1. bare Si(001)-2×1 surface, reaction GeH2(g) → GeH2* (addition to dangling bonds; the Ge atom bridges the two sites) at the two atoms of one dimer (bare Si and bare Si), 2.36 nm² supercell: r2SCAN+rVV10 ΔZPE of reaction (separated reactants → product) 0.15 eV
2. otherwise clean Si(001)-(2×1) with one Ge substituent in the nearest equivalent top site unbonded to the site, reaction Cl* + H* → HCl(g) (recombinative desorption) at the two atoms of one dimer (Si-Cl and Si-H), 2.36 nm² supercell: r2SCAN+rVV10 change in the reaction energy on including ZPE, with the products fully separated -0.08 eV